Calculated properties

one adsorbed Mn atom on an Nb(100) substrate
functional: r²SCAN+rVV10
remark: functionals disagree on its spin
shortest distance to an Nb atom at the most stable adsorption site: 2.70 angstrom
height above the topmost atom of the clean surface at the most stable adsorption site: 1.63 angstrom
Bader partial charge at the energetically preferred site: -0.35 e
magnitude of the Hirshfeld atomic spin population N↑ − N↓ of the adatom at the minimum-energy site: 3.82 Bohr magnetons